Computed values

NaH₆TeO₆F [R3], -2.4% uniaxial strain along [0001]
functional: DFT-PBEsol
electron effective mass: 0.73 m_0

Cs₄MgAs₂Cl₁₂ [R3̄m], -0.5% biaxial strain in the (10-10) plane
functional: DFT-PBEsol
remark: doubtful
electron effective mass: 0.53 m_0

In₂Al₃P₂As₃ [R3m], -0.5% biaxial strain in the (11-20) plane
functional: DFT-PBEsol
remark: doubtful
electron effective mass: 0.36 m_0

ZrTiCo2Sb2 [P-4m2]
functional: DFT (LDA)
remark: doubtful
electron effective mass: 1.79 m_0

monoclinic HfO2 [P21/c], -1.5% uniaxial strain along [010]
functional: vdW-DF-cx
electron effective mass: 1.76 m_0

Li2CdSnS4 [Pmn21], +1.2% biaxial strain in the (001) plane
functional: rev-vdW-DF2
electron effective mass: 0.25 m_0

InAlO₃ [R3m]
functional: PBE+D3(BJ)
electron effective mass: 0.26 m_0

rock-salt calcium selenide, +0.75% uniaxial strain along [110]
functional: DFT-PBEsol
remark: doubtful
electron effective mass: 0.38 m_0